When an anti-aligned HfSe$_2$-on-GaSe bilayer in the AbbA CbA registry (stacking notation starts at the bottom, capitals mark anions, common in-plane lattice imposed on the layers) is calculated with optB86b-vdW (remark: not checked against measurements; sensitive to the choice of valence shells), the energy difference from the AbbA BaC stacking order is -17.50 meV per unit cell and the distance from the top atomic plane of the lower layer to the bottom atomic plane of the upper layer is 3.086 angstrom.

We ran r2SCAN+rVV10 on an antiparallel bilayer of SnSe2 on GaSe with its upper layer shifted 7/12 of the cell's long diagonal from AbbA AcB stacking (sites lettered from the bottom, anions in capitals, strained to a common lattice, AbbA BaC is at 1/3) (remark: not checked against measurements) and found that its energy difference from the AbbA BaC stacking order is 6.47 meV per unit cell, its distance from the top atomic plane of the lower layer to the bottom atomic plane of the upper layer is 3.282 angstrom and its ΔV (top vacuum − bottom vacuum) is -47.4 mV.

We ran rev-vdW-DF2 on an antiparallel bilayer of PtSe2 on GaSe in AbbA CbA stacking (sites lettered from the bottom, anions in capitals, strained to a common lattice) (remark: not checked against measurements; sensitive to the choice of valence shells) and found that its energy difference from the AbbA BaC stacking order is -9.10 meV per unit cell and its distance from the top atomic plane of the lower layer to the bottom atomic plane of the upper layer is 2.972 angstrom.

When an anti-aligned SnS$_2$-on-GaS bilayer in the AbbA CbA registry (stacking notation starts at the bottom, capitals mark anions, common in-plane lattice imposed on the layers) is calculated with r2SCAN+rVV10 (remark: not checked against measurements), the energy difference from the AbbA BaC stacking order is 1.13 meV per unit cell, the distance from the top atomic plane of the lower layer to the bottom atomic plane of the upper layer is 3.127 angstrom, the ΔV (top vacuum − bottom vacuum) is -15.4 mV, the ω$_{shear}$ (rigid layers) is 17.0 1/cm, the layer-breathing phonon frequency with the layers treated as rigid is 30.1 1/cm and the electron transfer between the layers (positive when the upper layer gains electrons) is 0.64 ×10¹² cm⁻².

When ZrSe$_2$ on GaSe (antiparallel heterobilayer, AbbA AcB stacking) (stacking notation starts at the bottom, capitals mark anions, common in-plane lattice imposed on the layers) is calculated with DFT-LDA (remark: not checked against measurements), the energy difference from the AbbA BaC stacking order is 50.61 meV per unit cell, the distance from the top atomic plane of the lower layer to the bottom atomic plane of the upper layer is 3.608 angstrom and the ΔV (top vacuum − bottom vacuum) is -226.8 mV.

When an anti-aligned PtS$_2$-on-GaS bilayer in the AbbA CbA registry (stacking notation starts at the bottom, capitals mark anions, common in-plane lattice imposed on the layers) is calculated with optB86b-vdW (remark: not checked against measurements; sensitive to the choice of valence shells), the energy difference from the AbbA BaC stacking order is -8.59 meV per unit cell and the distance from the top atomic plane of the lower layer to the bottom atomic plane of the upper layer is 2.932 angstrom.

When an antiparallel bilayer of ZrS2 on GaSe in AbbA AcB stacking (sites lettered from the bottom, anions in capitals, strained to a common lattice) is calculated with r2SCAN+rVV10 (remark: not checked against measurements), the energy difference from the AbbA BaC stacking order is 59.87 meV per unit cell, the distance from the top atomic plane of the lower layer to the bottom atomic plane of the upper layer is 3.741 angstrom and the ΔV (top vacuum − bottom vacuum) is -122.5 mV.